First-principles data

gaseous Sb(SiH3)2⁻ (singlet, anion of: bis(silyl)antimony) was studied in ωB97X-D3(BJ), where its centre-to-ligand Sb–Si distance equals 2.488 Å and its Si–Sb–Si valence angle equals 87 degrees.